DFT results

## wurtzite ZnS (space group P6_3mc, #186), (11-20) surface plane, 5.7 Å slab
HSE06@PBE results
calculated smallest direct gap: 3.985 eV
experimental value: bulk ZnS (2H, P63mc): band gap 3.91 eV (2 K, gap at Gamma)